* CrRuFeGa (F-43m): N12 net magnetic moment 0.26 μB per atom
* Cr2TiTe2Se2 (Cm), superlattice period 1 + 1: HSE06 net magnetic moment 1.14 μB per atom
* CaMnO2 (P4/mmm), superlattice period 1 + 1: r2SCAN (remark: not the ground state) net magnetic moment 1.25 μB per atom
* WFeCo4 (F-43m): LDA net magnetic moment 0.76 μB per atom
* Pt4CoNi (P4/nmm), superlattice period 2 + 2: r2SCAN net magnetic moment 0.74 μB per atom
* BaEuZn4Si3Ge (Amm2), 1 + 1 superlattice: HSE06 net magnetic moment 0.70 μB per atom
* TaCo2Al (Fm-3m): WC net magnetic moment 0.48 μB per atom [experimental value: saturation moment per atom 0.375 μB (L2_1)]
* zircon dysprosium vanadate: r2SCAN net magnetic moment 0.83 μB per atom
* VTe2 (vanadium ditelluride) (P-3m1): SCAN+rVV10 net magnetic moment 0.41 μB per atom
* HfNbMn2 (P4/mmm): OFR2 net magnetic moment 0.11 μB per atom
* MnB (manganese monoboride) (I41/amd): HSE12 net magnetic moment 1.25 μB per atom [experimental value: MnB (Pnma): saturation moment per atom 0.96 μB (0 K)]
* CoNi3S4 (P-43m): HSE06 (remark: doubtful) net magnetic moment 0.14 μB per atom
* CaCe3Se2S2 (Cmmm), superlattice period 1 + 1: PBEsol net magnetic moment 0.33 μB per atom
* Er2Ir3Ga (R-3m): r2SCAN net magnetic moment 1.00 μB per atom
* IrCo4Ni (C2): LDA net magnetic moment 1.04 μB per atom
* FePtNi2 (I-4m2): PBEsol net magnetic moment 1.09 μB per atom